We ran GGA-PBEsol on the band of the Si-Cl stretch of Cl bonded to Si (one mode per cell) at the reacting site before the step Cl* + H* → HCl(g) (at the two atoms of one dimer (Si-Cl and C-H)) on otherwise clean Si(001)-(2×1) surface (2.4 nm² surface cell) (remark: not checked against measurements; rough, from few k-points) and found that its absolute IR intensity A per cell (E ∥ surface, both directions summed) is 4.7 km/mol.

When the band of the bend of CH bonded to two C and Ir (the highest in wavenumber of 5 such; 3 modes per cell) at the reacting site after the step O-H* + Ir(MeCp)(chd) → O-Ir(chd)* + MeCpH (chd = 1,3-cyclohexadiene) on hydroxylated (101) face of α-cristobalite SiO$_{2}$ with 4.9 OH nm⁻² present as single silanols (1.6 nm² surface cell) is calculated with GGA-PBEsol (remark: not checked against measurements; the product may have lower forms), the I$_{IR}$ per cell (E ⊥ surface) is 3.1 km/mol.